Simulation summary

r²SCAN ΔSCF on r²SCAN+rVV10 geometries predicts that an O atom (in C2H4O; bonded to C, and to Si of the surface) of reacted MeCHO (turned into C3H7O (with CH3 from the slab, on Si)) on amorphous SiO2 with 2.1 OSiMe3 and 2.1 OH per nm² (coverage 0.69 per nm²) (remark: its lab check passed, but had no case like this; one small patch, and a learned potential made the glass; the surface is metastable, as it has a lower form; other products may be lower) has an O 1s binding energy (referenced to the vacuum level of the adsorbate-free surface, calibrated to one measured line) of 536.57 eV, an O 1s binding energy shift relative to the substrate peak of -1.01 eV, an initial-state O 1s chemical shift referenced to the substrate signal of -0.99 eV and a screening component of the substrate-referenced oxygen 1s binding-energy shift of -0.02 eV.
PBEsol ΔSCF on r²SCAN+rVV10 geometries predicts that a surface O atom (bonded to Hf, and to Si of the adsorbate; 0.8 Å above the adsorbate-free surface's top heavy atom) beside reacted Si2Cl6 (split into Cl4Si2 (on O) and 2 × Cl (on Hf)) on clean (001) face of HfO2 in the monoclinic phase (coverage 0.95 × 10¹⁴ cm⁻²) (remark: its lab check passed, but had no case like this; the surface is metastable, as it has a lower form; other products may be lower) has an O 1s binding energy (referenced to the vacuum level of the adsorbate-free surface, calibrated to one measured line) of 536.24 eV and an O 1s binding energy shift relative to the substrate peak of 0.06 eV.